Computed values

pristine tantalum (110) substrate, surface Ta atom (bonded to 10 Ta, and to 2 C and 2 O of the adsorbate; level with the adsorbate-free surface's top heavy atom; one of 2 alike) beside the adsorbed product of the step W(CO)5* → W(CO)4* + CO* (earlier: W(CO)6 dissociates at its bond to CO), adsorbed at a surface density of 0.81 × 10¹⁴ per cm² by r2SCAN+rVV10 (remark: the product may have lower forms) → shortest bond length Ta-Ta 2.80 Å, longest bond length Ta-Ta 3.65 Å, shortest bond length Ta-C (to the adsorbate) 2.21 Å, longest bond length Ta-C (to the adsorbate) 2.22 Å, shortest bond length Ta-O (to the adsorbate) 2.21 Å, longest bond length Ta-O (to the adsorbate) 2.23 Å